Simulation summary

Y5Ru4Ga (P4/mmm), neutral Y vacancy (13-fold site), 40-atom cell by DFT-r2SCAN → average outward relaxation of the first-neighbor shell around the defect -0.244 Å, largest atomic shift in the host crystal 0.671 Å
ScFeAl5 (P4/mmm), neutral Sc-on-Al antisite (12-fold site), 28-atom cell by DFT-r2SCAN → average outward relaxation of the first-neighbor shell around the defect 0.053 Å, largest atomic shift in the host crystal 0.068 Å
SrCaPt (F-43m), neutral Ca vacancy, 48-atom cell by DFT-r2SCAN → average outward relaxation of the first-neighbor shell around the defect 0.379 Å, largest atomic shift in the host crystal 0.379 Å
monoclinic In₅Al₃Sb₈ (No. 8), neutral vacant Sb site (site 5 of 8), 48-atom supercell by DFT-PBEsol → average outward relaxation of the first-neighbor shell around the defect -0.567 Å, largest atomic shift in the host crystal 0.640 Å
tetragonal Ru₄Rh₅ (No. 139), neutral vacant Rh site (next to 6 Rh and 6 Ru), 27-atom supercell by DFT-r2SCAN → average outward relaxation of the first-neighbor shell around the defect -0.002 Å, largest atomic shift in the host crystal 0.060 Å
monoclinic Ga₈N₇P (No. 8), neutral vacant N site (site 3 of 5), 32-atom supercell by DFT-r2SCAN → average outward relaxation of the first-neighbor shell around the defect -0.017 Å, largest atomic shift in the host crystal 0.279 Å
tetragonal Hf₂ZrNbN₄ (No. 123), neutral vacant N site (next to 4 Hf and 2 Zr), 32-atom supercell by DFT-r2SCAN → average outward relaxation of the first-neighbor shell around the defect -0.006 Å, largest atomic shift in the host crystal 0.050 Å
monoclinic Y₃RhPd₂InSn₂ (No. 8), neutral antisite Pd on the Y sublattice (site 1 of 2), 27-atom supercell by DFT-r2SCAN → average outward relaxation of the first-neighbor shell around the defect -0.089 Å, largest atomic shift in the host crystal 0.320 Å
L11 PdAg (No. 166), neutral vacant Pd site, 32-atom supercell by DFT-r2SCAN → average outward relaxation of the first-neighbor shell around the defect -0.024 Å, largest atomic shift in the host crystal 0.046 Å
tetragonal Pt₃AuZn₂ (No. 123), neutral vacant Pt site (next to 4 Au, 4 Pt and 4 Zn), 24-atom supercell by DFT-r2SCAN → average outward relaxation of the first-neighbor shell around the defect -0.033 Å, largest atomic shift in the host crystal 0.060 Å
Sc2NbZn (P4/mmm), neutral Nb-on-Sc antisite, 32-atom cell by DFT-r2SCAN → average outward relaxation of the first-neighbor shell around the defect -0.053 Å, largest atomic shift in the host crystal 0.230 Å
hexagonal SrMg₆Zn₄ (No. 187), neutral vacant Zn site (8-fold site), 33-atom supercell by DFT-r2SCAN → average outward relaxation of the first-neighbor shell around the defect -0.010 Å, largest atomic shift in the host crystal 0.107 Å
TiRhCuSn (F-43m), neutral Ti-on-Cu antisite, 32-atom cell by DFT-r2SCAN → average outward relaxation of the first-neighbor shell around the defect 0.040 Å, largest atomic shift in the host crystal 0.064 Å
orthorhombic TiMo₅PtAl (No. 25), neutral antisite Mo on the Pt sublattice, 32-atom supercell by DFT-r2SCAN → average outward relaxation of the first-neighbor shell around the defect -0.003 Å, largest atomic shift in the host crystal 0.049 Å
Cr2RhN (P-6m2), neutral N vacancy, 36-atom cell by DFT-r2SCAN → average outward relaxation of the first-neighbor shell around the defect 0.037 Å, largest atomic shift in the host crystal 0.051 Å
hexagonal TaNiGe (No. 189), neutral vacant Ge site (next to 3 Ni and 6 Ta), 27-atom supercell by DFT-r2SCAN → average outward relaxation of the first-neighbor shell around the defect -0.173 Å, largest atomic shift in the host crystal 0.274 Å
orthorhombic NbMoSi (No. 62), neutral vacant Si site, 24-atom supercell by DFT-r2SCAN → average outward relaxation of the first-neighbor shell around the defect -0.053 Å, largest atomic shift in the host crystal 0.122 Å
rhombohedral MgCd₆Se₆Te (No. 160), neutral vacant Cd site (site 6 of 6), 42-atom supercell by DFT-r2SCAN → average outward relaxation of the first-neighbor shell around the defect -0.139 Å, largest atomic shift in the host crystal 0.203 Å
tetragonal Pd₉Cu₂Bi (No. 123), neutral vacant Pd site (site 3 of 4), 24-atom supercell by DFT-r2SCAN → average outward relaxation of the first-neighbor shell around the defect -0.065 Å, largest atomic shift in the host crystal 0.105 Å
tetragonal Y₂TiPt₃Al₄ (No. 115), neutral antisite Ti on the Al sublattice (site 1 of 3), 30-atom supercell by DFT-r2SCAN → average outward relaxation of the first-neighbor shell around the defect 0.005 Å, largest atomic shift in the host crystal 0.050 Å
In8PAs3Sb4 (Pm), neutral As-on-Sb antisite (site 4 of 4), 32-atom cell by DFT-r2SCAN → average outward relaxation of the first-neighbor shell around the defect -0.139 Å, largest atomic shift in the host crystal 0.165 Å
trigonal Al₂GaB₃N₆ (No. 157), neutral antisite Ga on the Al sublattice, 36-atom supercell by DFT-r2SCAN → average outward relaxation of the first-neighbor shell around the defect 0.043 Å, largest atomic shift in the host crystal 0.058 Å
trigonal Sc₃CuZn₃Si₂ (No. 157), neutral antisite Zn on the Si sublattice, 27-atom supercell by DFT-r2SCAN → average outward relaxation of the first-neighbor shell around the defect 0.007 Å, largest atomic shift in the host crystal 0.016 Å
tetragonal HfSn₂SiO₈ (No. 119), neutral vacant Hf site, 48-atom supercell by DFT-r2SCAN → average outward relaxation of the first-neighbor shell around the defect -0.137 Å, largest atomic shift in the host crystal 0.385 Å